DFT results

Formula  Symmetry  Case  experiment  Method  Remark  Result
Al4NiRu3  No. 139  neutral antisite Ru on the Ni sublattice, supercell size: 32 atoms, reference: pure elements  -  MS-PBEl  doubtful: it includes the strain energy of another functional's geometry  defect formation energy 0.4 eV
(010) SnCuNb surface  No. 62  film thickness 7.8 Å  -  BEEF-vdW  -  workfunction 4.4 eV
NiI3  No. 148  freestanding sheet, 2L  -  r2SCAN+rVV10  -  calculated band gap 0.0 eV
Co8Ti3ZrSc4  No. 221  -  -  DFT-r2SCAN  doubtful  calculated band gap 0.0 eV
Al4CuNiCo2  No. 99  substitutional Mn impurity at the Ni site, 1 out of 4  -  DFT-r2SCAN  doubtful  a 2.860 Å; c 11.59 Å; average bond length at the dopant site (8 nearest neighbors) 2.472 Å; ΔV/V (per-atom volumes) 0.285 %
InSc3S6  No. 146  -  -  r2SCAN+rVV10  doubtful: it includes the strain energy of another functional's geometry  formation enthalpy -1.9 eV/atom
BiBa2I  No. 166  substitutional La impurity at the Ba site, 1 out of 14  -  DFT-HSE06  -  calculated largest gap near E_F 1.273 eV; calculated HOMO-LUMO gap 0.000 eV
(110) Au2PtLa8 surface  No. 12  film thickness 5.0 Å  -  HSE12s  -  density of states within about 0.2 eV of the Fermi energy 1.077 states/eV per atom
(110) In4AgMg5 surface  No. 123  film thickness 4.6 Å  -  DFT-HSE06  doubtful: it includes the strain energy of another functional's geometry  surface energy γ 0.6 J/m2
C14 WBe2  -  neutral H interstitial defect, in the beryllium-rich limit, using a cell of 36 atoms  -  SOGGA  doubtful: it includes the strain energy of another functional's geometry  defect formation energy 0.4 eV
(101) ZnTi5Sb2 surface  No. 140  film thickness 11.4 Å  -  r2SCAN+SOC  -  density of states within about 0.2 eV of the Fermi energy 0.939 states/eV per atom
Bi2SbGaTe6  No. 6  freestanding sheet, 2L  -  r2SCAN+rVV10  -  EA 5.0 eV
rhombohedral USrO4  -  substitutional S impurity at the O site (10-fold site), 3.57% S-doped  -  M06-SX  -  calculated largest gap near E_F 3.599 eV; calculated HOMO-LUMO gap 3.599 eV
AlZr3C2 MAX phase  No. 194  -  -  DFT-HSE06  -  density of states within about 0.4 eV of the Fermi energy 0.217 states/eV per atom
MoI3  No. 59  -  -  DD-r2SCANH  -  calculated largest gap near E_F 2.720 eV; calculated HOMO-LUMO gap 2.720 eV; largest atomic spin magnetic moment 2.325 μB
ordered Si0.5Ge0.125Sn0.375  No. 156  -  -  MS2  doubtful: it includes the strain energy of another functional's geometry  formation enthalpy 0.2 eV/atom
(100) NbCuK2S4 surface  No. 70  film thickness 6.9 Å  -  SG4  -  workfunction 3.7 eV
(100) SnIrBaGe surface  No. 129  film thickness 6.3 Å  -  DFT-HSE06  -  calculated band gap 0.0 eV
(001) lambda-MnO2 surface  -  film thickness 4.0 Å  MnO2 (β, P42/mnm): electron affinity 5.29 eV (pyrolytic, n-type, high vacuum after heat treatment)  DFT-r2SCAN  not the ground state  EA 5.5 eV
(010) Li3SbO4 surface  No. 13  film thickness 12.2 Å  -  rSCAN  doubtful: it includes the strain energy of another functional's geometry  surface energy γ 2.2 J/m2
Sn5Cd3Zn3GeAs12  No. 1  -  -  DFT-r2SCAN  -  average distance between Sn and its 4 nearest neighbours 2.620 Å
(100) AgPd6Mn2 surface  No. 12  film thickness 16.4 Å  -  DFT-PBEsol  not the ground state  net magnetization 1.1 Bohr magnetons per atom
L12 CrPt3  Pm-3m  Nb substituting for Cr, 1 in 8  -  r2SCAN-L  -  density of states within about 0.4 eV of the Fermi energy 1.041 states/eV per atom; spin polarisation near the Fermi level 49.75 %; largest atomic spin magnetic moment 3.104 μB
WTi  No. 59  neutral Ti monovacancy (next to 6 Ti and 8 W), cell size N_atoms = 32  -  DFT-HSE06  -  density of states within about 0.4 eV of the Fermi energy 0.850 states/eV per atom